amorphous InGaZnO4 (cooled at 270 K/ps), Ga atom (neighbours O at 1.83, 1.84 and 1.89 Å; H at 1.65 Å; nearest metal Ga at 3.06 Å; 1.65 Å from the defect) at an O vacancy holding two H (charge 0; as two H on metals; the missing O was bonded to 1 In, 1 Ga and 2 Zn; nearest metals Ga at 1.9 Å, Zn at 2.1 Å, Zn at 3.1 Å, In at 3.3 Å and In at 3.4 Å) by r²SCAN (remark: not checked against measurements; a learned potential made the glass; includes a lasting rearrangement of the glass; with the core hole its sign may differ) → initial-state contribution to the Ga 1s binding energy shift from the average over Ga atoms in the defect-free film 0.25 eV, Ga 1s BE shift (initial state only, same atom, defective minus pristine) -0.08 eV
amorphous Ga2O3, Ga atom (bonded to 4 O; to 5 O without the defect; 2.78 Å from the defect) at interstitial H (charge -1; as a hydroxyl; nearest metals Ga at 2.6 Å, Ga at 2.6 Å, Ga at 2.8 Å, Ga at 2.9 Å and Ga at 3.1 Å) by r²SCAN (remark: not checked against measurements; a learned potential made the glass; metals trap two of the electrons, and in HSE06 such forms are almost never as stable as charge +1; includes a lasting rearrangement of the glass; without the cell's charged background, about 0.2 eV higher per unit of positive charge; with the core hole its sign may differ) → initial-state contribution to the Ga 1s binding energy shift from the average over Ga atoms in the defect-free film -0.38 eV, Ga 1s BE shift (initial state only, same atom, defective minus pristine) 0.09 eV
amorphous indium gallium zinc oxide with an atomic ratio of In:Ga:Zn = 1:2:1, Ga atom (neighbours O at 1.84, 1.85 and 1.88 Å; H at 1.56 Å; nearest metal Ga at 3.09 Å; 1.56 Å from the defect) at an O vacancy holding one H (charge -1; as H on metal; the missing O was bonded to 1 In, 1 Ga and 1 Zn; nearest metals Ga at 1.7 Å, In at 2.1 Å, Zn at 2.5 Å, Ga at 2.9 Å and Ga at 3.1 Å) by r²SCAN (remark: not checked against measurements; a learned potential made the glass; it may ionize in a larger cell; metals trap two of the electrons, and in HSE06 such forms are almost never as stable as charge +1; without the cell's charged background, about 0.2 eV higher per unit of positive charge; with the core hole its sign may differ) → initial-state contribution to the Ga 1s binding energy shift from the average over Ga atoms in the defect-free film -0.05 eV, Ga 1s BE shift (initial state only, same atom, defective minus pristine) 0.28 eV
amorphous In-Ga-Zn oxide (In:Ga:Zn = 1:1:2), Ga atom (bonded to 4 O; 3.17 Å from the defect) at an O vacancy holding one H (charge +1; as H on metal; the missing O was bonded to 2 Ga and 1 Zn; nearest metals Ga at 1.8 Å, Ga at 2.1 Å, Ga at 3.2 Å, Zn at 3.4 Å and Zn at 3.4 Å) by r²SCAN (remark: not checked against measurements; a learned potential made the glass; includes a lasting rearrangement of the glass; without the cell's charged background, about 0.2 eV higher per unit of positive charge; with the core hole its sign may differ) → initial-state contribution to the Ga 1s binding energy shift from the average over Ga atoms in the defect-free film -0.33 eV, Ga 1s BE shift (initial state only, same atom, defective minus pristine) 0.16 eV
amorphous indium gallium zinc oxide with an atomic ratio of In:Ga:Zn = 1:3:2, Ga atom (bonded to 5 O; 3.95 Å from the defect) at interstitial H (charge -1; as H on metal; nearest metals In at 1.8 Å, Ga at 2.7 Å, Ga at 2.7 Å, Zn at 2.8 Å and Zn at 2.9 Å) by r²SCAN (remark: not checked against measurements; a learned potential made the glass; usually not the lowest form at this charge; without the cell's charged background, about 0.2 eV higher per unit of positive charge; with the core hole its sign may differ) → initial-state contribution to the Ga 1s binding energy shift from the average over Ga atoms in the defect-free film -0.17 eV, Ga 1s BE shift (initial state only, same atom, defective minus pristine) 0.02 eV
amorphous In-Ga-Zn oxide (In:Ga:Zn = 2:1:1), Ga atom (bonded to 4 O; to 5 O without the defect; 2.36 Å from the defect) at an O vacancy holding one H (charge +1; as H on metal; the missing O was bonded to 2 Ga and 1 Zn; nearest metals Ga at 1.9 Å, Zn at 1.9 Å, Ga at 2.4 Å, Ga at 2.4 Å and Ga at 3.4 Å) by r²SCAN (remark: not checked against measurements; a learned potential made the glass; without the cell's charged background, about 0.2 eV higher per unit of positive charge; with the core hole its sign may differ) → initial-state contribution to the Ga 1s binding energy shift from the average over Ga atoms in the defect-free film 0.53 eV, Ga 1s BE shift (initial state only, same atom, defective minus pristine) 0.30 eV
gallium zinc oxide (amorphous, 5 Ga per 1 Zn), Ga atom (bonded to 4 O and 1 H; to 4 O without the defect; 1.99 Å from the defect) at interstitial H (charge -1; as H on metal; nearest metals Ga at 1.7 Å, Ga at 2.0 Å, Ga at 2.2 Å, Ga at 2.7 Å and Ga at 2.9 Å) by r²SCAN (remark: not checked against measurements; a learned potential made the glass; usually not the lowest form at this charge; without the cell's charged background, about 0.2 eV higher per unit of positive charge; with the core hole its sign may differ) → initial-state contribution to the Ga 1s binding energy shift from the average over Ga atoms in the defect-free film -0.26 eV, Ga 1s BE shift (initial state only, same atom, defective minus pristine) 0.09 eV
gallium zinc oxide (amorphous, 1 Ga per 5 Zn), Ga atom (neighbours O at 1.82, 1.83, 1.85 and 1.94 Å; nearest metal Zn at 2.99 Å; 3.6 Å from the defect) at interstitial H (charge +1; as a hydroxyl; nearest metals Zn at 2.6 Å, Zn at 2.7 Å, Zn at 2.8 Å, Zn at 3.0 Å and Zn at 3.0 Å) by r²SCAN (remark: not checked against measurements; a learned potential made the glass; includes a lasting rearrangement of the glass; without the cell's charged background, about 0.2 eV higher per unit of positive charge; with the core hole its sign may differ) → initial-state contribution to the Ga 1s binding energy shift from the average over Ga atoms in the defect-free film -0.18 eV, Ga 1s BE shift (initial state only, same atom, defective minus pristine) -0.30 eV
amorphous indium gallium zinc oxide with an atomic ratio of In:Ga:Zn = 3:1:2, Ga atom (neighbours O at 1.85, 1.89, 1.92, 2.06 and 2.30 Å; nearest metal Zn at 3.05 Å; 2.83 Å from the defect) at interstitial H (charge +1; as a hydroxyl; nearest metals Zn at 2.5 Å, In at 2.7 Å, Ga at 2.8 Å, Ga at 3.0 Å and In at 3.1 Å) by r²SCAN (remark: not checked against measurements; a learned potential made the glass; the structure isn't a minimum in HSE06; without the cell's charged background, about 0.2 eV higher per unit of positive charge; with the core hole its sign may differ) → initial-state contribution to the Ga 1s binding energy shift from the average over Ga atoms in the defect-free film 0.59 eV, Ga 1s BE shift (initial state only, same atom, defective minus pristine) 0.40 eV
indium gallium oxide (amorphous, 1 In per 1 Ga), Ga atom (bonded to 4 O; 3.99 Å from the defect) at interstitial H (charge +1; as a hydroxyl; nearest metals Ga at 2.4 Å, In at 2.6 Å, Ga at 2.9 Å, In at 3.0 Å and In at 3.2 Å) by r²SCAN (remark: not checked against measurements; a learned potential made the glass; without the cell's charged background, about 0.2 eV higher per unit of positive charge; with the core hole its sign may differ) → initial-state contribution to the Ga 1s binding energy shift from the average over Ga atoms in the defect-free film 0.07 eV, Ga 1s BE shift (initial state only, same atom, defective minus pristine) 0.00 eV
amorphous indium gallium zinc oxide with an atomic ratio of In:Ga:Zn = 4:2:3, Ga atom (bonded to 5 O; 3.35 Å from the defect) at an O vacancy holding two H (charge +2; as one H on metal and a hydroxyl; the missing O was bonded to 2 In and 2 Ga; nearest metals Ga at 1.8 Å, Ga at 2.2 Å, In at 2.4 Å, In at 2.5 Å and Zn at 3.5 Å) by r²SCAN (remark: not checked against measurements; a learned potential made the glass; without the cell's charged background, about 0.2 eV higher per unit of positive charge; with the core hole its sign may differ) → initial-state contribution to the Ga 1s binding energy shift from the average over Ga atoms in the defect-free film 0.09 eV, Ga 1s BE shift (initial state only, same atom, defective minus pristine) 0.09 eV
indium gallium oxide (amorphous, 1 In per 2 Ga), Ga atom (bonded to 5 O; 3.75 Å from the defect) at an O vacancy (charge +2; the missing O was bonded to 2 In and 1 Ga; nearest metals Ga at 2.1 Å, In at 2.4 Å, In at 2.7 Å, Ga at 3.0 Å and Ga at 3.4 Å) by r²SCAN (remark: not checked against measurements; a learned potential made the glass; without the cell's charged background, about 0.2 eV higher per unit of positive charge; with the core hole its sign may differ) → initial-state contribution to the Ga 1s binding energy shift from the average over Ga atoms in the defect-free film 0.41 eV, Ga 1s BE shift (initial state only, same atom, defective minus pristine) 0.40 eV
amorphous indium gallium zinc oxide with an atomic ratio of In:Ga:Zn = 2:3:1, Ga atom (bonded to 4 O; 3.82 Å from the defect) at an O vacancy holding one H (charge -1; as H on metal; the missing O was bonded to 2 In and 1 Ga; nearest metals Ga at 1.8 Å, In at 2.2 Å, In at 2.2 Å, Ga at 3.4 Å and In at 3.5 Å) by r²SCAN (remark: not checked against measurements; a learned potential made the glass; it may ionize in a larger cell; metals trap two of the electrons, and in HSE06 such forms are almost never as stable as charge +1; includes a lasting rearrangement of the glass; without the cell's charged background, about 0.2 eV higher per unit of positive charge; with the core hole its sign may differ) → initial-state contribution to the Ga 1s binding energy shift from the average over Ga atoms in the defect-free film -0.19 eV, Ga 1s BE shift (initial state only, same atom, defective minus pristine) 0.12 eV
amorphous In-Ga-Zn oxide (In:Ga:Zn = 1:4:1), Ga atom (with a share of the trapped electrons; neighbours O at 1.82, 1.88 and 1.91 Å; nearest metal Ga at 2.63 Å; 1.57 Å from the defect) at an O vacancy (charge 0; the missing O was bonded to 1 In and 2 Ga; nearest metals Ga at 1.6 Å, Ga at 1.7 Å, In at 2.0 Å, Ga at 3.0 Å and Ga at 3.3 Å) by r²SCAN (remark: not checked against measurements; a learned potential made the glass; with the core hole its sign may differ) → initial-state contribution to the Ga 1s binding energy shift from the average over Ga atoms in the defect-free film 0.42 eV, Ga 1s BE shift (initial state only, same atom, defective minus pristine) 0.21 eV
amorphous In-Ga-Zn oxide (In:Ga:Zn = 3:1:1), Ga atom (bonded to 5 O; 3.74 Å from the defect) at interstitial H (charge -1; as H on metal; nearest metals In at 1.9 Å, In at 1.9 Å, Ga at 2.7 Å, Zn at 3.0 Å and Zn at 3.0 Å) by r²SCAN (remark: not checked against measurements; a learned potential made the glass; usually not the lowest form at this charge; includes a lasting rearrangement of the glass; without the cell's charged background, about 0.2 eV higher per unit of positive charge; with the core hole its sign may differ) → initial-state contribution to the Ga 1s binding energy shift from the average over Ga atoms in the defect-free film -0.20 eV, Ga 1s BE shift (initial state only, same atom, defective minus pristine) 0.04 eV
indium gallium oxide (amorphous, 1 In per 5 Ga), Ga atom (bonded to 4 O; 3.85 Å from the defect) at an O vacancy holding one H (charge +1; as H on metal; the missing O was bonded to 3 Ga; nearest metals Ga at 1.8 Å, Ga at 1.8 Å, Ga at 2.2 Å, Ga at 3.5 Å and Ga at 3.9 Å) by r²SCAN (remark: not checked against measurements; a learned potential made the glass; without the cell's charged background, about 0.2 eV higher per unit of positive charge; with the core hole its sign may differ) → initial-state contribution to the Ga 1s binding energy shift from the average over Ga atoms in the defect-free film 0.59 eV, Ga 1s BE shift (initial state only, same atom, defective minus pristine) 0.16 eV
amorphous indium gallium zinc oxide with an atomic ratio of In:Ga:Zn = 3:2:1, Ga atom (neighbours O at 1.88, 1.89, 1.92 and 2.00 Å; H at 1.70 Å; nearest metal Zn at 3.02 Å; 1.7 Å from the defect) at an O vacancy holding one H (charge -1; as H on metal; the missing O was bonded to 2 In and 2 Ga; nearest metals In at 2.0 Å, In at 2.3 Å, Ga at 2.3 Å, Ga at 2.3 Å and In at 2.9 Å) by r²SCAN (remark: not checked against measurements; a learned potential made the glass; it may ionize in a larger cell; metals trap two of the electrons, and in HSE06 such forms are almost never as stable as charge +1; without the cell's charged background, about 0.2 eV higher per unit of positive charge; with the core hole its sign may differ) → initial-state contribution to the Ga 1s binding energy shift from the average over Ga atoms in the defect-free film 0.59 eV, Ga 1s BE shift (initial state only, same atom, defective minus pristine) 0.14 eV
amorphous indium gallium zinc oxide with an atomic ratio of In:Ga:Zn = 10:1:1, Ga atom (bonded to 5 O; 3.34 Å from the defect) at interstitial H (charge -1; as H on metal; nearest metals In at 1.8 Å, In at 1.9 Å, Ga at 3.1 Å, Ga at 3.3 Å and In at 3.3 Å) by r²SCAN (remark: not checked against measurements; a learned potential made the glass; usually not the lowest form at this charge; includes a lasting rearrangement of the glass; without the cell's charged background, about 0.2 eV higher per unit of positive charge; with the core hole its sign may differ) → initial-state contribution to the Ga 1s binding energy shift from the average over Ga atoms in the defect-free film 0.32 eV, Ga 1s BE shift (initial state only, same atom, defective minus pristine) 0.08 eV
amorphous indium gallium zinc oxide with an atomic ratio of In:Ga:Zn = 2:1:2, Ga atom (bonded to 4 O and 1 H; to 4 O without the defect; 1.76 Å from the defect) at interstitial H (charge -1; as H on metal; nearest metals Ga at 1.7 Å, Ga at 1.8 Å, In at 2.7 Å, Zn at 3.0 Å and Ga at 3.3 Å) by r²SCAN (remark: not checked against measurements; a learned potential made the glass; usually not the lowest form at this charge; without the cell's charged background, about 0.2 eV higher per unit of positive charge; with the core hole its sign may differ) → initial-state contribution to the Ga 1s binding energy shift from the average over Ga atoms in the defect-free film -0.31 eV, Ga 1s BE shift (initial state only, same atom, defective minus pristine) -0.05 eV